Relaxed structures from a DFT study of these cases:
- an N vacancy with added O near the interface of Si2N2O on Si(001)
- an N vacancy near the interface of Si2N2O on Si(001)

They can include metastable forms and reference structures, such as a clean host or a free molecule. Learned potentials proposed many of the starting structures, and made any amorphous part.

A periodic cell (H8N49O26Si161, net moment 1 μB), relaxed in HSE06:
244
Lattice="11.5491 0 0 0 11.5491 0 -0.0578 0.2343 28.0609" pbc="T T T"
O 7.346 7.478 0.101
N 11.339 0.224 0.153
N 3.515 3.347 0.365
Si 9.516 3.897 0.726
Si 6.545 11.5 0.664
Si 5.872 7.662 0.831
Si 1.387 0.35 0.887
Si 5.111 3.706 0.937
Si 1.387 7.797 0.877
Si 9.717 0.103 0.978
Si 10.493 7.813 0.999
Si 2.089 4.032 1.145
Si 1.899 9.826 2.041
Si 5.819 1.818 2.121
Si 9.633 5.872 2.08
Si 5.963 9.662 2.092
Si 5.575 5.739 2.171
Si 9.539 2.06 2.262
Si 1.929 6.005 2.348
Si 9.768 9.683 2.255
Si 1.676 2.098 2.416
Si 7.642 5.833 3.437
Si 3.9 9.774 3.377
Si 3.81 1.927 3.493
Si 7.632 1.999 3.602
Si 11.482 5.793 3.595
Si 7.789 9.629 3.567
Si 0.098 9.761 3.623
Si 3.825 5.946 3.687
Si 11.368 2.058 3.757
Si 3.828 0.056 4.892
Si 3.834 3.899 4.872
Si 7.67 3.958 4.9
Si 7.682 7.716 4.915
Si 11.534 7.778 4.923
Si 3.864 7.913 4.913
Si 7.699 11.589 4.918
Si 11.514 0.087 5.023
Si 11.479 3.97 5.059
Si 1.927 0.083 6.305
Si 5.755 0.071 6.263
Si 9.578 0.058 6.346
Si 1.932 3.913 6.282
Si 5.743 3.957 6.26
Si 1.925 7.801 6.277
Si 5.763 7.819 6.301
Si 9.603 7.764 6.306
Si 9.539 3.962 6.352
Si 5.756 2.022 7.614
Si 1.941 5.848 7.625
Si 1.922 2.01 7.658
Si 9.576 2.01 7.676
Si 5.728 5.867 7.65
Si 9.581 5.866 7.718
Si 1.898 9.711 7.666
Si 5.754 9.735 7.674
Si 9.573 9.687 7.701
Si -0.019 2.013 9.003
Si 3.844 2.034 9.005
Si 7.646 2.016 9.024
Si 0.017 5.823 9.004
Si 3.818 5.84 9.038
Si -0.018 9.702 9.034
Si 3.823 9.728 9.037
Si 7.633 5.875 9.055
Si 7.647 9.732 9.068
Si -0.017 0.105 10.375
Si 3.829 0.14 10.384
Si 7.641 0.122 10.423
Si -0.002 3.91 10.406
Si 3.806 3.915 10.429
Si 7.633 3.925 10.406
Si 0.017 7.745 10.353
Si 3.821 7.777 10.365
Si 7.629 7.803 10.415
Si 9.605 0.113 11.723
Si 1.909 0.179 11.748
Si 9.588 3.922 11.727
Si 1.924 7.784 11.747
Si 9.626 7.762 11.668
Si 5.71 0.135 11.804
Si 1.891 3.895 11.841
Si 5.718 3.89 11.805
Si 5.692 7.773 11.776
Si 9.57 5.863 13.05
Si 9.657 9.692 12.993
Si 1.936 9.779 13.017
Si 9.611 2.015 13.119
Si 5.73 5.822 13.129
Si 1.922 5.871 13.139
Si 5.646 9.725 13.093
Si 1.875 1.992 13.305
Si 5.684 2.017 13.276
Si 7.678 9.547 14.216
Si 11.478 5.976 14.391
Si 0.047 9.864 14.353
Si 7.718 1.948 14.507
Si 3.847 5.787 14.541
Si 7.674 5.773 14.455
Si 3.723 9.78 14.524
Si 11.43 2.072 14.64
Si 3.777 1.973 14.781
Si 7.701 11.38 15.583
Si 7.611 7.737 15.723
Si 3.772 7.789 15.749
Si -0.029 7.981 15.656
Si 7.812 3.888 15.885
Si -0.015 4.162 15.853
Si 11.369 11.607 15.959
Si 3.792 3.977 16.124
Si 3.957 11.53 16.181
Si 9.561 8.219 16.904
Si 5.985 10.615 16.93
Si 1.825 7.716 17.059
Si 5.675 8.122 17.063
Si 5.907 3.611 17.218
Si 9.357 11.135 17.183
Si 9.712 4.414 17.305
Si 1.773 4.607 17.354
Si 1.412 0.919 17.456
N 2.97 0.166 17.644
O 9.293 1.006 18.045
N 1.667 6.241 18.022
O 1.823 9.075 18.008
N 9.111 9.588 18.039
N 6.137 2.117 18.227
H 9.998 3.352 18.293
Si 9.771 6.565 18.445
O 5.346 7.198 18.416
N 6.295 4.618 18.629
Si 6.254 0.429 18.741
O 1.417 3.723 18.68
N 8.268 7.145 19.073
Si 3.428 0.26 19.34
Si 1.483 2.285 19.437
Si 5.482 5.906 19.408
Si 8.858 1.46 19.529
Si 6.6 3.184 19.505
Si 8.323 8.835 19.465
N 11.022 6.987 19.633
Si 1.643 9.361 19.59
N 4.962 11.195 19.639
N 3.177 1.956 19.749
Si 1.124 6.514 19.684
N 7.552 0.438 19.914
N 4.066 5.074 19.935
H 7.89 6.662 19.882
O 6.848 9.355 19.935
N 8.191 2.991 20.023
O 0.082 9.58 19.959
N 2.132 7.874 20.32
N 2.42 10.73 20.292
O 10.123 1.203 20.494
Si 3.986 3.299 20.506
O 5.561 2.956 20.744
Si 10.85 8.349 20.692
O 6.236 6.41 20.82
Si 5.57 9.995 20.77
N 1.338 5.354 20.865
N 9.248 8.775 20.925
N 0.717 2.555 21.006
Si 3.025 5.423 21.235
N 4.757 8.573 21.419
Si 7.529 0.293 21.625
Si 10.782 2.107 21.672
Si 8.356 3.231 21.736
N 3.033 3.796 21.806
Si 1.319 3.929 21.822
Si 3.104 8.1 21.755
O 9.951 3.512 21.881
Si 2.406 10.846 22.028
N 6.083 11.078 22.033
Si 5.922 7.414 22.091
H 7.53 4.351 22.172
O -0.033 8.151 22.157
N 8.762 10.947 22.356
N 8.033 1.722 22.532
N 3.125 6.56 22.492
Si 8.711 9.263 22.474
O 3.647 11.728 22.484
N 7.198 8.429 22.722
O 1.106 11.509 22.687
N 2.545 9.324 22.794
Si 5.103 0.307 23.169
N 10.749 1.409 23.26
Si 9.147 0.682 23.442
N 5.179 2.01 23.376
H 6.071 2.48 23.412
N 0.823 4.262 23.479
N 5.414 6.372 23.473
H 6.817 8.752 23.611
Si 11.114 8.048 23.721
Si 0.84 1.058 23.859
O 7.973 6.023 23.878
N 9.752 9.097 23.913
N 2.229 2.095 23.965
Si 3.806 5.96 23.987
N 10.548 6.484 23.965
Si 3.902 2.597 24.292
N 3.511 4.297 24.396
Si 11.345 5.107 24.477
Si 2.213 9.376 24.479
Si 6.553 5.948 24.622
Si 1.919 3.646 24.662
Si 9.228 5.92 24.847
N 0.943 8.205 24.752
H 1.798 10.707 24.807
N 5.301 11.358 24.786
N 8.519 11.53 24.924
N 9.907 4.344 25.049
H 5.11 10.417 25.098
O 6.564 4.456 25.25
Si 9.223 10.005 25.281
O 0.586 0.665 25.422
N 3.232 6.758 25.411
O 3.48 9.275 25.565
O 6.455 7.097 25.775
N 0.665 5.581 25.925
Si 1.539 7.01 25.856
Si 5.415 0.971 26.046
N 4.148 2.103 25.974
N 6.876 1.933 26.128
O 8.104 9.162 26.112
N 9.81 1.712 26.307
N 1.65 3.266 26.331
O 8.921 6.657 26.263
O 10.433 10.466 26.274
Si 8.269 0.961 26.374
Si 10.996 0.453 26.524
Si 9.787 3.404 26.46
Si 6.895 3.594 26.608
Si 7.713 7.685 26.612
Si 3.569 7.991 26.582
Si 2.958 2.457 27.146
Si 0.808 4.434 27.266
N 2.01 7.759 27.346
N 8.393 3.842 27.376
O 5.468 11.654 27.437
O 5.818 4.203 27.606
N 10.811 3.952 27.711
O 4.729 8.107 27.67
H 10.01 8.187 27.656
O 2.411 1.041 27.789
N 8.151 0.292 28.013

A periodic cell (H8N49O26Si161, charge -1), relaxed in HSE06:
244
Lattice="11.5491 0 0 0 11.5491 0 -0.0578 0.2343 28.0609" pbc="T T T"
O 7.345 7.481 0.1
N 11.339 0.224 0.15
N 3.514 3.349 0.365
Si 9.517 3.897 0.726
Si 6.544 11.502 0.661
Si 5.87 7.664 0.829
Si 1.386 0.352 0.884
Si 5.11 3.706 0.938
Si 1.388 7.798 0.876
Si 9.717 0.103 0.975
Si 10.494 7.813 1.001
Si 2.088 4.033 1.143
Si 1.898 9.827 2.041
Si 5.818 1.817 2.121
Si 9.633 5.871 2.081
Si 5.962 9.663 2.091
Si 5.574 5.74 2.171
Si 9.539 2.059 2.262
Si 1.928 6.005 2.347
Si 9.767 9.684 2.254
Si 1.676 2.099 2.415
Si 7.641 5.831 3.438
Si 3.899 9.773 3.379
Si 3.809 1.925 3.495
Si 7.632 1.996 3.603
Si 11.483 5.791 3.597
Si 7.788 9.628 3.567
Si 0.097 9.761 3.624
Si 3.824 5.944 3.687
Si 11.368 2.055 3.757
Si 3.827 0.053 4.895
Si 3.833 3.897 4.874
Si 7.669 3.956 4.902
Si 7.681 7.715 4.917
Si 11.534 7.776 4.924
Si 3.863 7.911 4.916
Si 7.698 11.586 4.921
Si 11.514 0.085 5.025
Si 11.479 3.967 5.061
Si 1.927 0.079 6.309
Si 5.754 0.068 6.267
Si 9.578 0.054 6.35
Si 1.931 3.909 6.285
Si 5.741 3.954 6.263
Si 1.924 7.797 6.281
Si 5.761 7.815 6.304
Si 9.602 7.76 6.308
Si 9.539 3.958 6.354
Si 5.754 2.018 7.619
Si 1.94 5.844 7.63
Si 1.922 2.006 7.664
Si 9.575 2.007 7.681
Si 5.725 5.863 7.654
Si 9.58 5.862 7.719
Si 1.897 9.706 7.672
Si 5.752 9.73 7.678
Si 9.573 9.682 7.704
Si -0.019 2.007 9.01
Si 3.843 2.029 9.012
Si 7.645 2.011 9.029
Si 0.015 5.818 9.007
Si 3.816 5.834 9.045
Si -0.019 9.698 9.041
Si 3.821 9.724 9.045
Si 7.632 5.867 9.057
Si 7.647 9.725 9.069
Si -0.018 0.1 10.385
Si 3.826 0.135 10.394
Si 7.637 0.114 10.425
Si -0.003 3.907 10.412
Si 3.803 3.909 10.438
Si 7.631 3.919 10.413
Si 0.018 7.738 10.36
Si 3.818 7.771 10.373
Si 7.631 7.795 10.416
Si 9.598 0.108 11.727
Si 9.587 3.909 11.732
Si 9.626 7.754 11.673
Si 5.711 0.133 11.809
Si 1.906 0.177 11.762
Si 5.716 3.873 11.814
Si 1.923 7.779 11.761
Si 5.696 7.763 11.777
Si 1.887 3.886 11.851
Si 9.661 9.684 12.994
Si 1.928 9.776 13.031
Si 9.609 2.006 13.129
Si 5.73 5.812 13.13
Si 9.578 5.852 13.053
Si 5.647 9.717 13.09
Si 1.926 5.863 13.152
Si 1.854 1.989 13.325
Si 5.65 2.004 13.295
Si 7.679 9.541 14.215
Si 11.48 5.958 14.407
Si 0.037 9.885 14.369
Si 7.704 1.934 14.5
Si 7.678 5.761 14.453
Si 3.731 9.783 14.523
Si 3.857 5.776 14.556
Si 11.415 2.035 14.668
Si 3.727 1.962 14.829
Si -0.025 7.981 15.647
Si 7.728 11.371 15.588
Si 7.617 7.726 15.719
Si 3.778 7.791 15.746
Si 7.809 3.874 15.883
Si -0.002 4.13 15.86
Si 11.438 11.585 16.024
Si 3.773 3.962 16.137
Si 3.998 11.517 16.194
Si 9.567 8.213 16.901
Si 6.016 10.597 16.932
Si 1.826 7.721 17.056
Si 5.683 8.117 17.059
Si 1.609 1.176 17.213
Si 5.897 3.603 17.214
Si 9.396 11.125 17.177
Si 9.716 4.403 17.3
Si 1.774 4.603 17.365
N 3.02 0.17 17.63
O 9.287 0.996 18.044
N 1.666 6.253 18.02
O 1.82 9.081 18.002
N 9.113 9.577 18.039
N 6.134 2.111 18.227
H 9.986 3.346 18.298
Si 9.771 6.558 18.441
O 5.349 7.196 18.414
N 6.287 4.612 18.628
Si 6.248 0.422 18.739
O 1.423 3.793 18.738
N 8.267 7.139 19.073
Si 3.418 0.268 19.314
Si 1.465 2.285 19.376
Si 5.479 5.903 19.405
Si 8.855 1.454 19.523
Si 6.59 3.179 19.503
Si 8.321 8.831 19.458
N 11.02 6.985 19.632
Si 1.639 9.375 19.58
N 4.956 11.2 19.643
N 3.169 1.963 19.74
Si 1.126 6.519 19.678
N 7.547 0.435 19.917
N 4.061 5.082 19.937
H 7.89 6.654 19.88
O 6.848 9.352 19.94
N 8.183 2.985 20.022
O 0.077 9.583 19.957
N 2.128 7.886 20.317
N 2.417 10.737 20.287
O 10.108 1.202 20.505
Si 3.971 3.297 20.495
O 5.55 2.961 20.745
Si 10.849 8.349 20.684
O 6.233 6.41 20.82
Si 5.565 10.001 20.761
N 1.333 5.381 20.887
N 9.245 8.771 20.924
N 0.712 2.562 20.995
Si 3.022 5.428 21.238
N 4.755 8.578 21.419
Si 7.526 0.292 21.622
Si 10.786 2.116 21.661
Si 8.349 3.227 21.731
Si 3.1 8.107 21.747
N 3.029 3.802 21.806
Si 1.313 3.932 21.804
O 9.941 3.514 21.886
Si 2.404 10.853 22.015
N 6.082 11.073 22.037
Si 5.919 7.418 22.084
H 7.52 4.343 22.17
O -0.036 8.155 22.154
N 8.759 10.947 22.358
N 8.024 1.722 22.536
N 3.128 6.571 22.494
Si 8.709 9.262 22.468
O 3.643 11.73 22.492
N 7.197 8.428 22.723
O 1.105 11.51 22.688
N 2.542 9.331 22.789
Si 5.102 0.305 23.166
N 10.747 1.415 23.256
Si 9.147 0.686 23.435
N 5.182 2.007 23.382
H 6.068 2.487 23.374
N 0.823 4.264 23.479
N 5.415 6.375 23.474
H 6.807 8.766 23.601
Si 11.114 8.051 23.715
Si 0.836 1.064 23.851
O 7.974 6.024 23.881
N 9.751 9.097 23.912
N 2.231 2.094 23.968
Si 3.807 5.964 23.982
N 10.549 6.487 23.966
Si 3.903 2.6 24.286
N 3.513 4.3 24.396
Si 11.347 5.108 24.474
Si 2.212 9.38 24.47
Si 6.552 5.952 24.62
Si 1.921 3.647 24.653
N 0.943 8.207 24.748
Si 9.229 5.924 24.848
H 1.796 10.708 24.813
N 5.3 11.359 24.787
N 8.523 11.534 24.923
N 9.908 4.348 25.052
H 5.1 10.42 25.101
O 6.564 4.462 25.254
Si 9.224 10.007 25.277
O 0.583 0.671 25.418
N 3.23 6.756 25.413
O 3.481 9.275 25.559
O 6.456 7.1 25.776
N 0.658 5.59 25.93
Si 1.537 7.014 25.852
Si 5.415 0.975 26.04
N 4.148 2.108 25.973
N 6.877 1.935 26.129
O 8.106 9.166 26.115
N 9.809 1.715 26.311
N 1.651 3.274 26.327
O 8.921 6.661 26.264
O 10.433 10.467 26.273
Si 8.269 0.962 26.371
Si 10.996 0.455 26.519
Si 9.787 3.407 26.461
Si 6.896 3.597 26.608
Si 7.713 7.69 26.611
Si 3.567 7.992 26.577
Si 2.957 2.462 27.141
Si 0.808 4.439 27.262
N 2.009 7.765 27.345
N 8.393 3.845 27.377
O 5.467 11.66 27.435
O 5.821 4.203 27.609
N 10.812 3.952 27.713
O 4.726 8.109 27.669
H 10.012 8.187 27.657
O 2.409 1.046 27.786
N 8.151 0.293 28.011

A periodic cell (H8N49O26Si161, charge -1), relaxed in HSE06:
244
Lattice="11.5491 0 0 0 11.5491 0 -0.0578 0.2343 28.0609" pbc="T T T"
O 7.344 7.5 0.091
N 11.327 0.231 0.166
N 3.508 3.332 0.377
Si 9.506 3.912 0.736
Si 6.546 11.505 0.678
Si 1.38 0.336 0.891
Si 5.103 3.698 0.945
Si 5.883 7.641 0.857
Si 1.363 7.768 0.91
Si 9.704 0.102 0.979
Si 10.478 7.802 1.01
Si 2.082 4.02 1.153
Si 1.892 9.807 2.039
Si 5.821 1.811 2.127
Si 9.626 5.865 2.098
Si 5.96 9.652 2.093
Si 5.587 5.718 2.19
Si 9.532 2.057 2.257
Si 9.756 9.678 2.252
Si 1.674 2.082 2.416
Si 1.925 5.982 2.369
Si 3.894 9.753 3.374
Si 3.808 1.908 3.49
Si 7.643 5.808 3.454
Si 7.633 1.984 3.604
Si 11.479 5.768 3.603
Si 7.783 9.611 3.567
Si 0.092 9.74 3.615
Si 11.364 2.034 3.749
Si 3.827 5.926 3.694
Si 3.833 3.874 4.869
Si 7.673 3.932 4.905
Si 7.681 7.698 4.914
Si 11.534 7.757 4.916
Si 3.864 7.893 4.915
Si 3.824 11.582 4.884
Si 7.699 11.569 4.913
Si 11.515 0.063 5.012
Si 11.48 3.939 5.054
Si 1.925 0.055 6.298
Si 1.931 3.882 6.275
Si 5.742 3.923 6.252
Si 9.545 3.925 6.342
Si 9.606 7.736 6.295
Si 1.923 7.773 6.273
Si 5.764 7.788 6.298
Si 5.751 11.591 6.25
Si 9.582 11.576 6.331
Si 5.754 1.986 7.601
Si 1.938 5.814 7.616
Si 5.732 5.828 7.638
Si 1.921 1.979 7.652
Si 9.586 1.974 7.658
Si 9.588 5.83 7.692
Si 1.896 9.682 7.658
Si 5.755 9.706 7.66
Si 9.579 9.658 7.682
Si -0.019 1.981 8.998
Si 3.844 2.001 8.994
Si 7.656 1.969 8.989
Si 0.01 5.784 8.988
Si 3.821 5.8 9.019
Si 7.649 5.816 9.026
Si 3.825 9.691 9.022
Si 7.654 9.693 9.039
Si 11.528 9.668 9.024
Si 0.006 7.703 10.333
Si 3.821 7.734 10.341
Si 3.832 0.101 10.365
Si -0.005 3.878 10.4
Si 3.811 3.881 10.415
Si 7.657 3.861 10.376
Si 7.643 7.75 10.359
Si -0.018 11.62 10.364
Si 7.658 11.632 10.388
Si 9.609 7.697 11.64
Si 1.911 0.14 11.728
Si 9.589 3.85 11.731
Si 1.916 7.721 11.711
Si 5.722 7.698 11.71
Si 9.603 11.611 11.714
Si 5.746 3.848 11.759
Si 1.892 3.889 11.823
Si 5.732 11.643 11.757
Si 9.555 5.803 13.024
Si 9.64 9.624 12.961
Si 1.914 9.715 12.96
Si 5.691 9.654 12.989
Si 9.634 1.94 13.146
Si 5.743 5.768 13.083
Si 5.721 1.98 13.223
Si 1.92 5.848 13.156
Si 1.882 1.974 13.261
Si 7.67 9.527 14.202
Si 0.02 9.787 14.304
Si 7.664 5.759 14.438
Si 11.457 5.934 14.38
Si 3.773 9.679 14.36
Si 7.722 1.93 14.514
Si 3.872 5.783 14.517
Si 3.81 1.969 14.683
Si 11.476 1.991 14.661
Si 11.486 7.933 15.649
Si 7.661 11.358 15.586
Si 7.589 7.73 15.719
Si 3.817 7.785 15.722
Si 11.512 4.106 15.812
Si 7.794 3.889 15.89
Si 3.806 11.447 15.909
Si 11.444 11.473 15.952
Si 3.786 3.961 16.062
Si 1.822 6.942 16.55
Si 9.538 8.218 16.894
Si 5.854 10.686 16.899
Si 5.663 8.183 17.057
Si 5.87 3.654 17.213
Si 9.367 11.111 17.162
Si 9.715 4.409 17.286
Si 1.758 4.525 17.253
Si 1.848 11.249 17.298
O 9.295 0.989 18.015
N 9.095 9.585 18.042
N 1.649 6.084 18.083
O 1.962 9.777 18.099
N 6.082 2.195 18.271
H 10.01 3.352 18.273
Si 9.77 6.583 18.445
O 5.343 7.276 18.43
O 1.446 3.464 18.499
N 1.959 0.755 18.647
N 6.288 4.689 18.612
Si 6.164 0.503 18.724
N 8.271 7.157 19.102
Si 5.507 5.986 19.414
Si 8.857 1.472 19.486
Si 1.744 2.252 19.478
Si 6.639 3.273 19.499
Si 8.306 8.854 19.467
N 11.028 7.052 19.622
N 4.862 11.237 19.611
Si 3.329 0.389 19.737
Si 1.12 6.55 19.655
Si 1.676 9.52 19.682
N 7.503 0.495 19.881
H 7.927 6.681 19.927
O 6.83 9.41 19.937
N 3.387 2.085 20.039
N 8.241 3.028 19.965
N 4.117 5.157 20.016
O 0.092 9.657 19.987
N 2.126 7.95 20.279
O 10.132 1.208 20.454
N 2.532 10.672 20.637
Si 4.136 3.455 20.694
Si 10.86 8.405 20.69
Si 5.525 10.038 20.746
N 1.339 5.355 20.824
O 6.269 6.49 20.827
O 5.728 3.155 20.857
N 9.247 8.815 20.927
N 0.818 2.525 20.99
Si 3 5.508 21.245
N 4.737 8.622 21.432
Si 7.497 0.356 21.591
Si 10.845 2.106 21.605
Si 8.425 3.278 21.676
O 10.032 3.523 21.8
Si 1.351 3.942 21.816
Si 3.079 8.167 21.773
N 3.07 3.926 21.906
N 6.029 11.16 21.997
H 7.683 4.447 22.124
Si 5.909 7.471 22.095
O -0.028 8.198 22.169
Si 2.426 10.806 22.305
N 8.715 10.996 22.34
N 8.04 1.785 22.491
N 3.074 6.629 22.505
Si 8.694 9.311 22.463
N 7.178 8.49 22.731
O 3.616 11.729 22.797
O 1.081 11.46 22.856
N 2.576 9.271 22.976
Si 5.147 0.341 23.239
N 10.75 1.449 23.223
Si 9.141 0.736 23.405
N 5.173 2.053 23.401
H 6.044 2.562 23.397
N 0.809 4.291 23.465
N 5.384 6.41 23.467
H 6.794 8.838 23.608
Si 11.097 8.084 23.729
Si 0.813 1.121 23.895
O 7.945 6.067 23.868
N 9.739 9.144 23.902
N 2.199 2.16 23.974
Si 3.774 6.004 23.98
N 10.527 6.513 23.955
Si 3.872 2.631 24.305
Si 11.316 5.121 24.448
N 3.501 4.345 24.457
Si 6.526 5.995 24.616
Si 2.185 9.36 24.631
Si 1.897 3.712 24.689
Si 9.203 5.955 24.831
N 0.873 8.218 24.835
N 5.435 11.376 24.835
H 1.747 10.689 24.941
N 8.533 11.591 24.906
N 9.874 4.374 25.038
H 5.202 10.442 25.144
O 6.554 4.509 25.263
Si 9.216 10.055 25.267
N 3.2 6.814 25.401
O 0.569 0.739 25.456
O 3.445 9.318 25.733
O 6.436 7.155 25.762
N 0.674 5.545 25.894
Si 1.508 6.999 25.873
N 4.128 2.096 25.975
Si 5.426 1.003 26.075
N 6.872 1.978 26.15
O 8.098 9.21 26.106
O 8.903 6.698 26.245
N 9.796 1.756 26.334
O 10.421 10.507 26.271
Si 8.262 0.997 26.371
N 1.641 3.261 26.351
Si 10.978 0.493 26.541
Si 9.765 3.449 26.462
Si 6.885 3.641 26.617
Si 7.7 7.732 26.598
Si 3.54 7.967 26.645
Si 2.944 2.445 27.154
Si 0.802 4.431 27.273
N 8.379 3.894 27.385
N 1.982 7.691 27.389
O 5.449 11.696 27.471
O 5.794 4.227 27.611
N 10.794 3.991 27.711
O 4.702 8.03 27.73
H 10.016 8.166 27.659
O 2.403 1.025 27.793
N 8.143 0.3 28.005
